Calculated properties

bare NiSi(010), in the setting Pnma, whose b is the shortest axis, surface Si atom (bonded to 4 Ni and Si, and to Cl of the adsorbate; 0.1 Å above the adsorbate-free surface's top heavy atom; one of 2 alike) beside intact adsorbed SnCl4, coverage 0.89 per nm² by r²SCAN on r²SCAN+rVV10 geometries (remark: the thin slab distorts; the surface is metastable, as it has a lower form; partly dissociated, with a bond stretched by over 18%; at best metastable, as a reacted form is lower) -> net Bader charge of the silicon atom in the ground state 0.76 e, net Bader charge of the core-ionized silicon atom, core-hole charge included 0.00 e, max–min spread in initial-state Si 2p3/2 chemical shifts among like atoms 0.05 eV
tetragonal (P42/nmc) HfO2 with Mo on 12.5% of the cation sites and compensating vacancies on 6.25% of the cation sites, stress-free, one quasi-random Hf26Mo4O64 cell by DFT (PBEsol) (remark: not checked against measurements; the tetragonal cell is distorted, and is tetragonal only on average) -> shortest edge length of the pseudo-cubic unit cell 5.035 Å, intermediate pseudocubic lattice parameter 5.056 Å, longest cell edge in the pseudocubic setting 5.219 Å
4H-SiC(0001):H (1 H per top Si), etch step (*C)3SiH + HCl(g) → (*C)2SiHCl + *CH (HCl breaking the Si-C back bond), 0.98 nm² surface cell by HSE06-D3(BJ)//r²SCAN+rVV10 (remark: on the hexagonally stacked one of this polytype's two terraces) -> theoretical thin-slab bandgap (before the etch step, surface states included) 3.44 eV, highest occupied level of the slab relative to the vacuum level before reaction -6.51 eV, lowest unoccupied level of the slab relative to the vacuum level before reaction -3.07 eV, theoretical transition-state bandgap of the thin slab with surface states 3.37 eV, theoretical E_gap (thin slab, incl. surface states, products adsorbed) 3.37 eV
Ir(111) clean surface, reaction H2O → OH* + H* (dissociative adsorption), 1.02 nm² surface cell by r²SCAN+rVV10 (remark: this method missed its lab check on barriers) -> energy barrier measured from the adsorbed state 0.91 eV, E_TS relative to separated reactants 0.26 eV, energy barrier of the reverse step 0.45 eV
gaseous S3, name: trisulfur by ωB97M-V//ωB97X-D3(BJ) (remark: not checked against measurements) -> AIE (cation rearranges) 8.98 eV, vertical EA 2.34 eV
Mo(ads) on Mo(110) (F precoverage: 10.7 atoms per nm²), surface cell area 1.12 nm² by optB88-vdW//rev-vdW-DF2 (remark: the same calculation in rev-vdW-DF2 missed its lab check on clean surfaces; the layer rearranges into a higher form than its reference, and a lower one may exist; the layer has a lower arrangement that the search missed) -> ΔE_f (reference: Mo(s)) 1.53 eV, shift in adsorption energy vs. the clean surface (positive if weaker) 0.50 eV
ZrSiO4 [I41/amd], vacancy of O next to interstitial H, in its lowest form at each charge by HSE06 hybrid DFT (remark: the supercell may bias an open shell's anisotropy; not checked against measurements) -> CTL (-2/-3) referenced to the valence band edge, cell volume changed hydrostatically by -1.5% 6.256 eV, CTL (-2/-3) referenced to the valence band edge, cell volume changed hydrostatically by +1.5% 6.107 eV, thermodynamic transition level ε(-2/-3) relative to the valence band maximum under -2% biaxial strain in the (001) plane 6.304 eV, thermodynamic transition level ε(-2/-3) relative to the valence band maximum under +2% biaxial strain in the (001) plane 6.048 eV, defect level E(-2/-3) − E_v in the most stable orientation, uniaxially stressed along [100] to -1% strain 6.219 eV, defect level E(-2/-3) − E_v in the most stable orientation, uniaxially stressed along [100] to +1% strain 6.158 eV
bare TiN(100) slab, reaction Mo(C6H6)2 → C12H11Mo* + H* (by C-H scission, on the surface's metal atoms) at a full inhibitor layer of bis(dimethylamino)dimethylsilane (bound by SiMe2(NMe2)2 → SiC4H12N* + C2H6N*; 1.1 per nm²), less one molecule per cell,, 1.78 nm² supercell by r²SCAN+rVV10 (remark: not checked against measurements; its electronic state is in doubt) -> reaction barrier from the adsorbed state 1.61 eV
wurtzite CdSe [No. 186], W_Cd defect by r²SCAN+rVV10 -> Bader charge on W for defect charge state q = +2 1.38 e, Bader charge on W for defect charge state q = +1 1.23 e
WO2I2(ads) on Si-terminated WSi2(112), tetragonal phase by optB88-vdW//rev-vdW-DF2 (remark: the same calculation in rev-vdW-DF2 missed its lab check on binding energies; the surface itself rearranges; some starts fell apart, so it may be short-lived) -> ΔG_ads (harmonic approximation, 200 °C, 10 Pa) -1.74 eV, ΔG_ads (harmonic approximation, 300 °C, 10 Pa) -1.45 eV, ΔG_ads (harmonic approximation, 400 °C, 10 Pa) -1.15 eV
β-Si3N4(0001) with 6.0 OH/nm² and 6.0 NH/nm², reaction O-[C4H12NSi]* + MoO2Cl2 → O-MoOCl2(O[C4H12NSi])* at a full inhibitor layer of bis(dimethylamino)dimethylsilane (bound by SiMe2(NMe2)2 + H* → SiC4H12N* + C2H7N; 2.0 per nm²), 1.50 nm² supercell by rev-vdW-DF2//r²SCAN+rVV10 (remark: not checked against measurements; from a constrained structure, not a true saddle; the slab has a lower form) -> E_TS relative to the separated reactants 1.86 eV, reaction barrier from the adsorbed state 2.39 eV
initially bare α-Al2O3(0001), after replacing 2.9 O per nm² by 2 Br each, 1.37 nm² cell by HSE06//r²SCAN+rVV10 (remark: a rebuilt layer, which a real surface needn't reach) -> energy of the highest occupied electronic state in the slab's upper half, with the vacuum level at zero -8.19 eV, conduction band edge of the slab's upper half on the absolute (vacuum) scale -3.61 eV
amorphous In-Ga-Zn oxide (In:Ga:Zn = 10:1:1), In atom (bonded to 5 O; 3.73 Å from the defect) at an O vacancy holding two H (charge +2; as one H on metal and a hydroxyl; the missing O was bonded to 3 In; nearest metals In at 1.8 Å, In at 2.3 Å, In at 2.3 Å, In at 3.2 Å and In at 3.6 Å) by r2SCAN meta-GGA (remark: such values missed their lab check, which had only other elements; a learned potential made the glass) -> ¹¹⁵In C_Q 330 MHz, asymmetry parameter η of the electric field gradient tensor 0.33
zinc-blende InP [No. 216], Sb_In defect, 1E20 defects/cc, defect charge +2, free-carrier scattering off by r²SCAN + T-matrix and Boltzmann transport (remark: this method missed its lab check on dopants that give free carriers; the defect's scattering is probably a little low) -> average inverse phonon lifetime due to defects at 0.5 THz 0.0070 ns⁻¹, average inverse phonon lifetime due to defects at 1 THz 0.13 ns⁻¹, average inverse phonon lifetime due to defects at 1.5 THz 3.8 ns⁻¹, average inverse phonon lifetime due to defects at 2 THz 42 ns⁻¹, average inverse phonon lifetime due to defects at 3 THz 40 ns⁻¹
gaseous SiFI3⁻, doublet, anion of: fluorotriiodosilane by ωB97X-D3(BJ) -> maximum I-Si-I angle 143 degrees
Fd-3m germanium host with silicon impurities at 3.12% occupancy of the Ge site (1.4×10²¹ cm⁻³), periodic arrangement of neutral dopant atoms, undoped bulk r2SCAN cell dimensions, without spin-orbit coupling, E_CBM evaluated at L by HSE06 on r²SCAN geometries (remark: this method missed its lab check; the band edge that is followed isn't the host's outermost in this method) -> theoretical ΔE_g on doping (host-like band edges) 0.027 eV
amorphous AlF3, ligand transfer F* + AlCl(CH3)2 → CH3* + AlFCl(CH3), which hands CH3 to a top Al atom (originally bonded to 5 F), 1.39 nm² surface cell by transition-state theory on HSE06-D3(BJ)//r²SCAN+rVV10 (remark: r2SCAN+rVV10 missed its lab check on barriers; a higher saddle may lie on the way; one site of one small amorphous model; the barrier may be largely the molecule's release from another site; the products lie above the transition state) -> log10 of the kinetic constant in s⁻¹ for the adsorbed molecule passing over the barrier at 150 °C -4.7, log10 of the kinetic constant in s⁻¹ for the adsorbed molecule passing over the barrier at 250 °C -1.3, log10 of the kinetic constant in s⁻¹ for the adsorbed molecule passing over the barrier at 350 °C 0.9
layer of surface-bound CH3C on (021)-oriented ZrSi2 with silicon termination (unit cell with c < a < b), surface cell area 0.92 nm² by RPBE//rev-vdW-DF2 (remark: not checked against measurements; lies above a mixture of thinner and denser layers in rev-vdW-DF2) -> E_form per adsorbate (mean, 7.6 nm⁻², reference states CH4(g), H2(g)) 2.90 eV
amorphous In-Ga-O with In:Ga = 3:1, In atom (bonded to 6 O; 2.87 Å from the defect) at interstitial H (charge -1; as H on metal; nearest metals Ga at 1.7 Å, In at 1.7 Å, Ga at 2.6 Å, In at 2.9 Å and In at 3.4 Å) by r2SCAN meta-GGA (remark: such values missed their lab check, which had only other elements; a learned potential made the glass; usually not the lowest form at this charge; includes a lasting rearrangement of the glass; the sign means little, as η is near 1) -> ¹¹⁵In C_Q 131 MHz, asymmetry parameter η of the electric field gradient tensor 0.96
W [No. 229], Mg substituting for W at the unstable stacking fault for 1/2[11-1] slip on (112) by r2SCAN meta-GGA (remark: not checked against measurements) -> segregation energy at the site closest to the fault plane (negative = bound) -0.551 eV
*RuCl4 + *Zn → *RuCl3 + *ZnCl on Ru(0001) by r²SCAN+rVV10//rev-vdW-DF2 (remark: the same calculation in rev-vdW-DF2 missed its lab check; the saddle is only one stage's, and another may be higher; a lower path, on which other bonds change too, may exist; DFT didn't follow the whole path) -> activation energy E_a (reference: reactants adsorbed separately) 0.82 eV
clean Rh(111) surface, Cl atom (bonded to 3 Rh of the surface) of reacted WCl6 (split into Cl5W (on Rh) and Cl (on Rh)), surface coverage 1.01 nm⁻² by r²SCAN on r²SCAN+rVV10 geometries (remark: other products may be lower) -> net Bader charge of the chlorine atom in the ground state -0.39 e, net Bader charge of the core-ionized chlorine atom, core-hole charge included 0.00 e, increase in the adsorbate's Bader electron population with the core hole (an overestimate of the charge transfer) 0.69
gas-phase reaction BEt3 + H2O → BEt2(OH) + C2H6 by r²SCAN-D4//PBE0-D3(BJ) (remark: not checked against measurements; the barrier from the reactants' complex may be much higher) -> single-step enthalpy of the transition state relative to separated reactants at 298 K 71.8 kJ/mol
reaction Co(cyclo[CCHCHCHCH])(Cp)* → Co(Cp)* + cyclo[CCHCHCHCH]* on Co(0001) by harmonic transition-state theory on r²SCAN+rVV10//rev-vdW-DF2 (remark: the same calculation in rev-vdW-DF2 missed its lab check on barriers; the saddle has no imaginary mode on a rigid slab; its magnetic state may differ from rev-vdW-DF2's) -> common logarithm of the rate constant of the back reaction in s⁻¹ per site, at 300 °C and unit coverages 13.0
gaseous V(SMe)4 by ωB97M-V//PBE0-D3(BJ) -> ground-state spin multiplicity 2
aniline adsorbed on α-cristobalite SiO2(101) with 2.4 OSiMe3 and 2.4 OH per nm², coverage 0.61 per nm², intact by ωB97M-V//r²SCAN+rVV10 (remark: not checked against measurements; distant slab atoms move, so it may depend on the cell's size; one of several forms of this termination) -> adsorption energy E_ads (negative = exothermic) -0.90 eV
decomposition of chemisorbed or physisorbed CH2CHCHC to surface-bound CHCHCHC and H on Al/Ni-terminated NiAl(110) by harmonic transition-state theory on optB88-vdW//rev-vdW-DF2 (remark: the same calculation in rev-vdW-DF2 missed its lab check on barriers) -> log10 of the forward rate constant in s⁻¹ at 200 °C 6.8, log10 of the forward rate constant in s⁻¹ at 300 °C 7.7, log10 of the forward rate constant in s⁻¹ at 400 °C 8.3, common logarithm of the rate constant of the back reaction in s⁻¹ per site, at 300 °C and unit coverages 8.3
process SnFBr3(g) + e⁻ → SnFBr2(g) + Br⁺(g) + 2e⁻ by r²SCAN-D4//ωB97X-D3(BJ) (remark: not checked against measurements) -> thermodynamic threshold energy at 0 K 14.75 eV
p(2×2) asymmetric-dimer reconstruction of clean Si(100), O atom (bonded to C and Si, and to Si of the surface) of intact adsorbed Si(OEt)4, surface coverage 0.85 nm⁻² by r²SCAN ΔSCF on r²SCAN+rVV10 geometries (remark: not checked against measurements; at best metastable, as a reacted form is lower) -> O 1s XPS chemical shift with respect to gaseous tetraethyl orthosilicate (O bonded to C and Si) 1.37 eV, initial-state part of the O 1s shift (relative to O bonded to C and Si in gaseous Si(OEt)4) 3.58 eV, final-state (screening) part of the O 1s shift (relative to O bonded to C and Si in gaseous Si(OEt)4) -2.21 eV
one nitrogen atom on suspended defect-free graphene, at the maximum of the minimum-energy path through the sheet by rev-vdW-DF2 on r²SCAN+rVV10 geometries (remark: bonds of the sheet break open; the spin state depends on the k-mesh) -> net spin moment 0.70 Bohr magnetons
gas-phase oxidative addition Ir(C2H4)(acac) + SiH4 → IrH(C2H4)(SiH3)(acac), acac: acetylacetonate by PBE0-D3(BJ)//ωB97X-D3(BJ) (remark: the same calculation in ωB97M-V missed its lab check on transition metals' reaction enthalpies) -> enthalpy of reaction at 298 K -239.7 kJ/mol
a-HfO2 functionalized with OH at 6.7 groups/nm², O atom (bonded to H and C; donating an H bond to O) of intact adsorbed tBuCOOH, surface coverage 0.84 nm⁻² by r²SCAN ΔSCF on r²SCAN+rVV10 geometries (remark: not checked against measurements; one small patch, and a learned potential made the glass; at best metastable, as a reacted form is lower) -> core-level O 1s binding-energy shift (relative to O bonded to H and C in gaseous tBuCOOH) -1.72 eV, initial-state part of the O 1s shift (relative to O bonded to H and C in gaseous tBuCOOH) 0.00 eV, final-state (screening) part of the O 1s shift (relative to O bonded to H and C in gaseous tBuCOOH) -1.72 eV